According to r2SCAN+rVV10, Y<sub>6</sub>NiBr<sub>10</sub> (P-1) has an electron m* at 18° relative to the c axis of 0.53 m0, a conduction-band effective mass 22° off the bc-plane normal of 0.77 m0 and an effective mass of electrons (9° from the normal to the a–c plane) of 1.7 m0.
According to r2SCAN+rVV10, Ba<sub>5</sub>Al<sub>2</sub>S<sub>8</sub> (Cmce) has an electron effective mass along [010] of 0.76 m0, an electron effective mass along the c axis of 1.0 m0 and an electron effective mass along the a axis of 1.3 m0.
According to r²SCAN, 2H-GeSi has an electron eff. mass (ab plane) of 0.23 m0 and an electron effective mass along the c axis of 0.44 m0.
According to r2SCAN+rVV10, C3H7N2O4PS (P21/c) has an electron effective mass along [010] of 2.3 m0 and an electron effective mass along the c axis of 7.2 m0.